DFT results

CS2 (P42/mnm) by DFT (PBEsol) (remark: doubtful: it includes the strain energy of another functional's geometry) -> formation energy per atom 0.37 eV/atom
PbHgSeTe (P4mm) by DFT (r2SCAN) -> formation energy per atom -0.29 eV/atom
NaHS (P4/nmm) by BEEF-vdW (remark: doubtful: it relaxed to a cell whose proportions differ from the given one's by over 8%) -> formation energy per atom -0.73 eV/atom; vs observed: NaHS (II, R-3m): formation enthalpy = -56.5 kcal/mol
NbPt₄Se₈Te₂ (P3m1) by PET-OMat-S (machine-learned potential) (remark: doubtful: it includes the strain energy of another functional's geometry) -> formation energy per atom -0.42 eV/atom
ordered Ga₀.₅Al₀.₅As (Pmc2₁) by hybrid DFT (HSE06) -> formation energy per atom -0.55 eV/atom
ordered SnZrS₃.₅Se₀.₅ (P3m1) by PET-OMat-S+D3(BJ) (machine-learned potential) -> formation energy per atom -1.07 eV/atom
Nb₈Ru (I4/mmm) by SG4 (remark: doubtful: it includes the strain energy of another functional's geometry) -> formation energy per atom -0.11 eV/atom
TiW2CrN4 (P3m1), P3m1 order with 14% unlike pairs by DFT (PBEsol) -> formation energy per atom -0.83 eV/atom
C₇H₆N₂O₈ (C2) by r2SCAN+D3(BJ) -> formation energy per atom -0.50 eV/atom
Y₂RePt₃Si₄ (P4̄m2) by DFT (PBEsol) -> formation energy per atom -1.03 eV/atom
ordered CdSe₀.₈Te₀.₂ (I4/mmm) by TPSS -> formation energy per atom -0.45 eV/atom
SrAu3Ga2 (P6/mmm) by rMS-RPBEl -> formation energy per atom -0.53 eV/atom
RbTaF6 (R-3m) by DFT (r2SCAN) -> formation energy per atom -3.47 eV/atom
B₃Al₅As₃Bi₅ (R3m) by hybrid DFT (HSE06) (remark: doubtful: it includes the strain energy of another functional's geometry) -> formation energy per atom 0.24 eV/atom
CoNi3Cu2 (P3m1) by MACE-MPA-0 (machine-learned potential) -> formation energy per atom 0.00 eV/atom
BiInTe₃ (R3m) by PET-OMAD-S (machine-learned potential) -> formation energy per atom -0.04 eV/atom
C4H5N3S (P-1) by HSE06+D3(BJ) -> formation energy per atom -0.03 eV/atom
In₆GaP₆Sb (R3m) by DFT (PBEsol) -> formation energy per atom -0.16 eV/atom
Sr₂MgI₆ (C2/m) by SOGGA (remark: doubtful: it includes the strain energy of another functional's geometry) -> formation energy per atom -1.63 eV/atom
Au₂CuIn (I4/mmm) by PET-OMAD-S (machine-learned potential) -> formation energy per atom -0.08 eV/atom
MgHg2Zn3Te6 (Pmm2) by hybrid DFT (HSE06) -> formation energy per atom -0.56 eV/atom
Ga₄BN₄Sb (R3m) by MACE-MPA-0 (machine-learned potential) -> formation energy per atom -0.17 eV/atom
Mn₂Co₃Ga (Cmmm) by DFT (PBEsol) -> formation energy per atom -0.14 eV/atom
Ga₄BP₅ (R3m) by hybrid DFT (HSE06) -> formation energy per atom -0.34 eV/atom
Li₃CrO₈ (I4̄2m) by vdW-DF2 -> formation energy per atom -1.42 eV/atom
Ag₃AlGa₂S₆ (P31c) by DFT (LDA) (remark: doubtful: it includes the strain energy of another functional's geometry) -> formation energy per atom -0.57 eV/atom
Ca₂Ir₃Si (R3̄m) by DFT (PBEsol) -> formation energy per atom -0.62 eV/atom
CClN (P4/nmm) by PET-MAD-S 1.6+D3(BJ) (machine-learned potential) -> formation energy per atom 0.27 eV/atom
PbCuAsS4 (I-4), I-4 order with 33% unlike pairs by BEEF-vdW (remark: doubtful: it includes the strain energy of another functional's geometry) -> formation energy per atom -0.14 eV/atom
Cu₅Zn₄In (P4/mmm) by DFT (PBEsol) -> formation energy per atom -0.06 eV/atom
Co₆Zn₃Al₂Ga (Cmmm) by DFT (r2SCAN) -> formation energy per atom -0.17 eV/atom
KWOsO6 (P312) by DFT (r2SCAN) -> formation energy per atom -1.77 eV/atom